Computed values

HSE06@PBE run on ordered InSe0.75S0.25 (Cm, no. 8), two-dimensional crystal, layer count 2 (remark: doubtful) finished: electron affinity χ = 4.25 eV
PBE+D3(BJ) run on CdI2-type hafnium disulfide, two-dimensional crystal, layer count 3 finished: electron affinity χ = 5.21 eV